compound & case & theory & highest harmonic vibrational frequency [cm-1] \\
\hline
InBr2(H2O)4⁺ (aq) & octahedral, singlet & B3LYP-D4/C-PCM with no outer waters & 3795 \\
aqueous [Ti(C2O4)3]²⁻ ion & distorted octahedral, singlet, ligand bound by 6 carboxyl O; ligand, in any protonation state: oxalate & B3LYP-D4/C-PCM with no outer waters & 1778 \\
[Cu(C6H4O2)2]³⁻ trianion in the aqueous phase & roughly seesaw, singlet, ligand bound by 4 phenolic O; ligand, in any protonation state: catecholate & B3LYP-D4/C-PCM with no outer waters & 3171 \\
[TeO(HO2)(OH)2]⁻ anion in water & seesaw, singlet, ligand bound by 1 O, protonated at O; ligand, in any protonation state: peroxide & B3LYP-D4/C-PCM with no outer waters & 3750 \\
[As(C4H3O6)(OH)]⁻ anion in water & trigonal pyramidal, singlet, ligand bound by 1 alcohol O and 1 carboxyl O, protonated at alcohol O; ligand, in any protonation state: L-tartrate & B3LYP-D4/C-PCM with no outer waters & 3501 \\
Cu(C6H18N4)⁺ (aq) & roughly tetrahedral, singlet, ligand bound by 4 amine N; ligand, in any protonation state: triethylenetetramine & B3LYP-D4/C-PCM with no outer waters & 3552 \\
[TiF3(OH)(H2O)2]⁻ anion in water & octahedral, doublet & B3LYP-D4/C-PCM with no outer waters & 3839 \\
aqueous [Ru(NO3)2(H2O)4] & octahedral, singlet, ligand bound by 2 O; ligand, in any protonation state: nitrate & B3LYP-D4/C-PCM with no outer waters & 3798 \\
aqueous [Pt(C2H3O2)(OH)3(H2O)2] & octahedral, singlet, ligand bound by 1 carboxyl O; ligand, in any protonation state: acetate & B3LYP-D4/C-PCM with no outer waters & 3759 \\
[Sn(C6H4O2)2(H2O)2] species in an aqueous medium & distorted octahedral, singlet, ligand bound by 4 phenolic O; ligand, in any protonation state: catecholate & B3LYP-D4/C-PCM with no outer waters & 3782 \\
aqueous [MoO2(C6H4O2)2]²⁻ ion & distorted octahedral, singlet, ligand bound by 4 phenolic O; ligand, in any protonation state: catecholate & B3LYP-D4/C-PCM with no outer waters & 3194 \\
[Cu(C9H6NO)(H2O)] species in an aqueous medium & distorted T-shaped, singlet, ligand bound by 1 phenolic O and 1 ring N; ligand, in any protonation state: 8-hydroxyquinolinate & B3LYP-D4/C-PCM with no outer waters & 3819 \\
[Ba(NO3)(OH)(H2O)7] species in an aqueous medium & roughly tricapped trigonal prismatic, singlet, ligand bound by 1 O; ligand, in any protonation state: nitrate & B3LYP-D4/C-PCM with no outer waters & 3844 \\
[In(C4H4O6)(OH)(H2O)4] species in an aqueous medium & octahedral, singlet, ligand bound by 1 carboxyl O, protonated at alcohol O ×2; ligand, in any protonation state: L-tartrate & B3LYP-D4/C-PCM with no outer waters & 3809 \\
[MoO(C4H4O6)(OH)(H2O)2] species in an aqueous medium & distorted octahedral, doublet, ligand bound by 1 alcohol O and 1 carboxyl O, protonated at alcohol O and carboxyl O; ligand, in any protonation state: L-tartrate & B3LYP-D4/C-PCM with no outer waters & 3797 \\
aqueous [Ti(C2O4)2(OH)(H2O)]⁻ & distorted octahedral, singlet, ligand bound by 4 carboxyl O; ligand, in any protonation state: oxalate & B3LYP-D4/C-PCM with no outer waters & 3811 \\
Hg(C3H3O4)(H2O)4⁺ (aq) & distorted trigonal bipyramidal, singlet, ligand bound by 1 carboxyl O, protonated at carboxyl O; ligand, in any protonation state: malonate & B3LYP-D4/C-PCM with no outer waters & 3822 \\
[WO(C6H4O2)(OH)(H2O)2] species in an aqueous medium & distorted octahedral, doublet, ligand bound by 2 phenolic O; ligand, in any protonation state: catecholate & B3LYP-D4/C-PCM with no outer waters & 3826 \\
Sc(C3H3O4)(H2O)5²⁺ (aq) & pentagonal bipyramidal, singlet, ligand bound by 2 carboxyl O, protonated at carboxyl O; ligand, in any protonation state: malonate & B3LYP-D4/C-PCM with no outer waters & 3820 \\
aqueous [As(C2O4)(OH)2]⁻ & seesaw, singlet, ligand bound by 2 carboxyl O; ligand, in any protonation state: oxalate & B3LYP-D4/C-PCM with no outer waters & 3767 \\
Cu(C2H8N2)3²⁺ (aq) & octahedral, doublet, ligand bound by 6 amine N; ligand, in any protonation state: ethylenediamine & B3LYP-D4/C-PCM with no outer waters & 3575 \\
[Sn(NO3)2(H2O)2] species in an aqueous medium & roughly pentagonal pyramidal, singlet, ligand bound by 4 O; ligand, in any protonation state: nitrate & B3LYP-D4/C-PCM with no outer waters & 3824 \\
Pt(NH2OH)2(H2O)2²⁺ (aq) & square planar, singlet, ligand bound by 2 amine N, protonated at O on N ×2; ligand, in any protonation state: hydroxylamine & B3LYP-D4/C-PCM with no outer waters & 3767 \\
[B(C2H3O2)2(OH)(H2O)] species in an aqueous medium & tetrahedral, singlet, ligand bound by 2 carboxyl O; ligand, in any protonation state: acetate & B3LYP-D4/C-PCM with no outer waters & 3756 \\